DFT-HSE06 gives Na2TlVCl6 in P1 a theoretical E_g^dir of 2.72 eV and a theoretical band gap with SOC of 2.61 eV.
DFT-r2SCAN predicts that Sc₃Ni₂Ga₉ in Immm has an E_f of -0.54 eV/atom.
DFT-r2SCAN predicts that Zr2AuAl in Pmmm has a theoretical band gap E_g of 0.00 eV.
r2SCAN+rVV10 predicts that In₂S₃ in P6₁ has an average Bader volume per In atom of 18.1 Å³ and an average Bader volume per S atom of 30.7 Å³.
r2SCAN+U shifted to the HSE06 gap gives RaCo2(PO4)2 in R-3 an optical absorption edge at 1 μm⁻¹ (direct transitions only) of 4.30 eV, a theoretical offset of the absorption onset above the band gap of 0.34 eV, an optical absorption edge at 10 μm⁻¹ (direct transitions only) of 5.72 eV, a direct-transition absorption coefficient α(589 nm) of 0.00 per μm and an ideal solar cell efficiency for a 0.5 μm thick absorber with direct absorption only of 0.0 %.
DFT-r2SCAN gives Pd7AuSe2 in I4/mmm an unscreened free-carrier plasma energy ħω_p of 4.15 eV, an unscreened plasma energy (minimum over polarisation directions) of 3.74 eV, a Q_LSP (−ε′/ε″) at 633 nm of 0.18, a fraction of incident sunlight absorbed by an opaque specimen of 38 %, a visible light transmittance of a 10 nm film of 24 % and a hyperbolic bandwidth of 0.00 eV.
DFT-r2SCAN gives BaCa₂La in R3m a μ_0M_s of 0.042 T and a spin polarisation P(E_F) of 2 %.
DFT-r2SCAN gives ZrAuAl in P63mc a magnitude of the Al quadrupole coupling constant of 9.56 MHz and a max. NQR freq. (Al) of 2.87 MHz.
DFT-r2SCAN predicts that AuZn₃Ga in P2₁ has a plasma energy ħω_p of 6.72 eV, a √⟨v_F²⟩ of 10.4 ×10⁵ m/s, an interconnect figure of merit ρλ of 12.0 ×10⁻¹⁶ Ω m², a minimum plasma energy ħω_p of 5.89 eV, a maximum plasma frequency of 7.64 eV and a ρλ product along the best axis of 9.41 ×10⁻¹⁶ Ω m².
DFT-r2SCAN predicts that Co₂Rh₃Ir₃ in Immm has an E_f of 0.02 eV/atom.
r2SCAN+rVV10 predicts that Cs₂PbPoSe in P2₁/m has a minimum lead–selenium bond distance d_min of 2.67 angstrom, a minimum lead–polonium bond distance d_min of 3.19 angstrom and a minimum cesium–selenium bond distance d_min of 3.50 angstrom.
DFT-r2SCAN predicts that InTaO₄ in I4₁md has a Pugh's ratio B/G of 2.56, a P-wave velocity V_P of 6.31 km/s, a transverse elastic wave velocity v_t of 3.20 km/s, a mean sound speed of 3.58 km/s, a Θ_D of 462 K and a minimum lattice thermal conductivity κ_min of 1.3 W/m-K.
DFT-r2SCAN predicts that Ca₂Ni₇GaP₃ in I-4m2 has an interband contribution to ε_2 at 3 eV of 7.3 and an interband contribution to ε_2 at 5 eV of 5.7.
DFT-r2SCAN gives Pd6AgAs in C2/m an interband contribution to ε_2 at 0.5 eV of 80, an interband contribution to ε_2 at 0.75 eV of 49, an interband contribution to ε_2 at 1 eV of 38, an interband contribution to ε_2 at 1.25 eV of 31, an interband contribution to ε_2 at 1.5 eV of 24 and an interband contribution to ε_2 at 2 eV of 16.
DFT-r2SCAN gives Ba₄MgIr₃O₁₂ in R-3m a PDOS(E_F) of barium 5d orbitals per eV per atom of Ba of 0.11, a PDOS(E_F) of iridium 5d orbitals per eV per atom of Ir of 1.68 and a PDOS(E_F) of oxygen 2p orbitals per eV per atom of O of 0.38.
DFT-r2SCAN predicts that TlScMo₂O₈ in P-3m1 has an in-plane (ab) hole effective mass of 5.7 m0 and a c-axis hole mass m_h,c of 0.80 m0.